DFT results

HSE06 run on ordered Cd0.875Zn0.125S (space group Imm2), neutral lithium interstitial, 32-atom supercell, elemental reference states (remark: doubtful: it includes the strain energy of another functional's geometry) finished: E_f = -0.44 eV
PET-OMat-S (machine-learned potential) run on perovskite LiNiH3, neutral nickel monovacancy, 40-atom supercell, elemental reference states finished: E_f = 0.91 eV
r²SCAN+SOC run on Zr8In2C3N3 (space group P-3m1), neutral C vacancy (site 2 of 2), 48-atom cell, from the pure elements (remark: doubtful: it includes the strain energy of another functional's geometry) finished: E_f = 2.87 eV
SOGGA11 run on Mo3S3Br (space group R-3), neutral molybdenum monovacancy, 28-atom supercell, elemental reference states (remark: doubtful: it includes the strain energy of another functional's geometry) finished: E_f = 2.34 eV
HSE06 run on PbCdSn2Te4 (space group P2/m), neutral tellurium monovacancy (next to 1 Cd, 2 Pb and 3 Sn), 32-atom supercell, elemental reference states (remark: doubtful: it includes the strain energy of another functional's geometry) finished: E_f = 2.14 eV
HSE06 run on Sr2YAgSe4 (space group P2/m), neutral selenium interstitial, 32-atom supercell, elemental reference states (remark: doubtful: it includes the strain energy of another functional's geometry) finished: E_f = 1.04 eV
LDA run on CsRbLa2O4 (space group P-6m2), neutral Cs vacancy, 32-atom cell, from the pure elements (remark: doubtful: it includes the strain energy of another functional's geometry) finished: E_f = 3.05 eV
HSE06 run on In2NP (space group Cm), neutral O interstitial, 36-atom cell, from the pure elements (remark: doubtful: it includes the strain energy of another functional's geometry) finished: E_f = -1.40 eV